Calculated properties

Compound, Space group, Case, Method, Remark, Computed widest gap in the density of states around E_F [eV]
tetragonal Na2H4AlO4Cl, P4/nmm, "N substituting for O (NO), 1/16 substitution", HSE06, doubtful, 3.583